{"compound": "Σ51 (551)[1-10] symmetric tilt grain boundary in fcc Ir", "method": "PBEsol + SOC + Landauer transport", "remark": "the same calculation in r2SCAN missed its lab check", "specific resistance [fΩ m²]": 0.635, "mean electron reflection probability [%]": 54.8, "Landauer–Büttiker conductance per unit area [×10¹⁵ S/m²]": 0.8629}
{"compound": "Σ29 (730)[001] symmetric tilt grain boundary in bcc Ta", "method": "PBEsol + Landauer transport", "remark": "the same calculation in r2SCAN missed its lab check", "specific resistance [fΩ m²]": 0.732, "mean electron reflection probability [%]": 56.9, "Landauer–Büttiker conductance per unit area [×10¹⁵ S/m²]": 0.7769}